Calculated properties

Al2Ga2P3As in Cm, No. 8 (+0.5% [001] uniaxial strain) was studied in PBE, where its d_max from Ga to its first coordination shell equals 2.468 angstrom and its average strain perpendicular to the loading direction equals -0.111 %. Within PBE, a 2D sheet of Bi2ZrHfBr2 is found to have a workfunction of 4.2 eV.